r2SCAN+rVV10 gives a single Cu adatom on Co(0001) with Cu in a quarter of its top layer (remark: this method missed its lab check on metal adatoms; the added element's arrangement is assumed) an adsorption energy from the free atom (negative if bound) of -3.320 eV.
r2SCAN+rVV10 predicts that a single Ru adatom on Cu(100) with Ta in a quarter of its top layer (remark: this method missed its lab check on metal adatoms; the adatom is metastable, as it's lower once it enters or rearranges the surface; the adatom is partly embedded, or the surface buckles under it; the added element's arrangement is assumed) has an adsorption energy from the free atom (negative if bound) of -6.421 eV.
DFT (PBEsol) gives a single Cu adatom on one layer of pseudomorphic Ru on Rh(111) (remark: the same calculation in r2SCAN+rVV10 missed its lab check on metal adatoms; the added element's arrangement is assumed) an adsorption energy from the free atom (negative if bound) of -3.673 eV.
RPBE predicts that a single Bi adatom on Ni(111) (remark: the same calculation in r2SCAN+rVV10 missed its lab check on metal adatoms) has an adsorption energy from the free atom (negative if bound) of -3.156 eV.
RPBE gives a single Ir adatom on W(100) (remark: the same calculation in r2SCAN+rVV10 missed its lab check on metal adatoms) an adsorption energy from the free atom (negative if bound) of -7.350 eV.
DFT (PBEsol) gives a single Ru adatom on graphene (remark: the same calculation in r2SCAN+rVV10 missed its lab check on metal adatoms) an adsorption energy from the free atom (negative if bound) of -2.331 eV.
RPBE gives a single Mo adatom atop a coherently strained Ru monolayer on Mo(110) (remark: the same calculation in r2SCAN+rVV10 missed its lab check on metal adatoms; the added element's arrangement is assumed) an adsorption energy from the free atom (negative if bound) of -4.785 eV.
r2SCAN+rVV10 gives a single Mn adatom on the Ru(0001) surface (remark: this method missed its lab check on metal adatoms) an adsorption energy from the free atom (negative if bound) of -3.649 eV.
DFT (PBEsol) gives a single Pt adatom on 1 ML pseudomorphic Pt/Ir(111) (remark: the same calculation in r2SCAN+rVV10 missed its lab check on metal adatoms; the added element's arrangement is assumed) an adsorption energy from the free atom (negative if bound) of -4.744 eV.
DFT (PBEsol) predicts that a single Cu adatom on one layer of pseudomorphic Ru on Ta(110) (remark: the same calculation in r2SCAN+rVV10 missed its lab check on metal adatoms; the clean slab's structure differs between functionals; the added element's arrangement is assumed) has an adsorption energy from the free atom (negative if bound) of -3.888 eV.
DFT (PBEsol) gives one Au adatom on H/Si(100)-(2×1) with H–Si–Si–H dimers (remark: the same calculation in r2SCAN+rVV10 missed its lab check on metal adatoms) an adsorption energy from the free atom (negative if bound) of -2.321 eV.
r2SCAN+rVV10 gives a single Pt adatom on two layers of pseudomorphic Ru on Pt(111) (remark: this method missed its lab check on metal adatoms; the added element's arrangement is assumed) an adsorption energy from the free atom (negative if bound) of -5.692 eV.
rev-vdW-DF2 predicts that C_1 on monolayer MoS2 (remark: not checked against measurements; the adatom is metastable, as it's lower once it enters or rearranges the surface) has an adsorption energy from the free atom (negative if bound) of -2.362 eV.
r2SCAN+rVV10 predicts that a single Au adatom on Ag(111) (remark: this method missed its lab check on metal adatoms) has an adsorption energy from the free atom (negative if bound) of -3.099 eV.